Within PBE perturbation theory, SiO<sub>2</sub> in the Theta-1 (TON) structure with 12 CH<sub>2</sub> groups at bridging sites is found to have a refractive index of 1.619.